Calculated properties

ZnNa2SiSe4(100) surface in I-4, 16.6 Å thick film by vdW-DF3-opt1 => calculated bandgap energy 2.12 eV
Hf4Ca3SrSb8 in R-3m by LDA (remark: doubtful: it includes the strain energy of another functional's geometry) => alloy formation enthalpy from the R-3m parent compounds CaHfSb2 and SrHfSb2 4.678 meV atom⁻¹
Cr4ZnCuS8 in F222 by r2SCAN => DOS within ~0.4 eV of EF 0.311 states/eV per atom, spin polarisation in the vicinity of the Fermi level 75.55 %, maximum site-projected spin moment 2.851 μB
Ga3ZnLa in I4mm, lithium dopant on a gallium site (5-fold site), 1 out of 15 by HSE06 (remark: doubtful: it includes the strain energy of another functional's geometry) => substitution energy 0.41 eV
Al3Ag(100) surface in Pmmn, 5.8 Å thick film by vdW-DF-cx => DOS within ~0.2 eV of EF 0.301 states/eV per atom
Ni6PtCo2Fe3 in P3m1, silver dopant on a nickel site (site 2 of 6), 16.7% Ag-doped by HSE06 (remark: doubtful: the cell isn't fully relaxed) => DOS within ~0.4 eV of EF 0.385 states/eV per atom, spin polarisation in the vicinity of the Fermi level -39.58 %, cell spin magnetic moment 18.68 μB, maximum site-projected spin moment 3.457 μB
ZnHgMg2Te4 in Pm, neutral vacant tellurium site (next to 1 Hg and 3 Mg), supercell of 32 atoms by HSE06 => calculated widest gap in the density of states around EF 1.804 eV, calculated energy gap between occupied and unoccupied states 1.804 eV
ZrScPSe(11-20) surface in R3m, 9.2 Å thick film by r2SCAN+rVV10 => specific surface energy 1.60 J m-2
RbKCs2As6 in Fmm2 by r2SCAN+D4 => V/N 36.7 Å³ per atom
W2NbS3Te3 in Cm, nanosheet, 3L by r2SCAN+rVV10 => cleavage energy Ecl 0.36 J m-2
Ti8C3N4 in C2/m, silicon dopant on a carbon site (site 2 of 2), 1 out of 6 by PBEsol => DOS within ~0.4 eV of EF 0.364 states/eV per atom
B6N3P2As in P3m1, neutral As vacancy, 48-atom cell by PBEsol => DOS within ~0.4 eV of EF 0.102 states/eV per atom
Sc4CSe3 in Cmmm, neutral selenium self-interstitial, 32 atoms per supercell, pure elements as reference by rev-vdW-DF2 (remark: doubtful: it includes the strain energy of another functional's geometry) => defect formation enthalpy ΔHf 1.96 eV
δ′-strontium metasilicate, indium dopant on a silicon site (site 1 of 2), 1 out of 8 by optB88-vdW => cell spin magnetic moment 1.008 μB, maximum site-projected spin moment 0.515 μB
AlInSc4(11-20) surface in P-6m2, 7.4 Å thick film by r2SCAN => workfunction 3.87 eV
NiMo3B3 in Cmcm, niobium dopant on a molybdenum site (15-fold site), 1 out of 18 by HSE06 => DOS within ~0.4 eV of EF 0.265 states/eV per atom
Ti4CrPd3 in P4/mmm, (110) surface, 4.1 Å film by r2SCAN => calculated bandgap energy 0.00 eV
MoZrSeTe3 in P3m1, iodine dopant on a tellurium site (site 3 of 3), 1 out of 12 by r2SCAN+rVV10 => DOS within ~0.4 eV of EF 0.370 states/eV per atom
Ag5Zr3(110) surface in P4/mmm, 11.8 Å thick film by EAM (force field) => specific surface energy 1.14 J m-2
TiZrRb4Sb4 in I222 by HSE06 => V/N 42.6 Å³ per atom
RbNiBr3 in P63/mmc, (10-10) surface, 12.5 Å film by PBEsol (remark: not the ground state) => specific surface energy 0.10 J m-2
ScAg4 in I4/m by r2SCAN+SOC (remark: doubtful: it includes the strain energy of another functional's geometry) => formation enthalpy -0.20 eV per atom
La2CaO2 in I4/mmm by MACE-MPA-0 (machine-learned potential) (remark: doubtful: it relaxed to a cell whose proportions differ from the given one's by over 8%) => polycrystalline shear modulus in the Voigt-Reuss-Hill approximation 17.59 GPa, E_Hill 45.58 GPa, elastic constant C11 82.94 GPa, elastic constant C12 27.27 GPa, elastic constant C13 21.72 GPa, elastic constant C33 44.26 GPa
Tl2CaBr4(001) surface in C2/m, 15.8 Å thick film by HSE06 => VBM depth below vacuum 6.73 eV
Bi2MnGeS6 in R3, cadmium dopant on a bismuth site (site 1 of 2), 1 out of 6 by SevenNet-l3i5 (machine-learned potential) (remark: not the ground state) => substitution energy 0.06 eV
Al4CuCo3 in P4/mmm, neutral copper on the aluminum site (8-fold site), supercell of 32 atoms by HSEsol => DOS within ~0.4 eV of EF 0.200 states/eV per atom
Sc2Te3 (scandium(III) telluride) in R-3c, (0001) facet, 13.2 Å thick film by LAK => VBM depth below vacuum 5.76 eV
SnCdPAs in P1, bismuth dopant on a phosphorus site, 1 out of 10 by rev-vdW-DF2 (remark: doubtful: it includes the strain energy of another functional's geometry) => substitution energy 0.65 eV
AgRuScY(110) surface in P4mm, 7.0 Å thick film by HSE06 => calculated bandgap energy 0.00 eV
Cu3Co2 in C2/m by HSE06 => calculated bandgap energy 0.00 eV
VTa4NbC6 in P3m1, neutral Nb vacancy, 48-atom cell, from the pure elements by PET-OMat-S (machine-learned potential) => defect formation enthalpy ΔHf 3.71 eV
SnIn2Rh2(100) surface in P4/mbm, 10.6 Å thick film by optPBE-vdW => DOS within ~0.2 eV of EF 0.605 states/eV per atom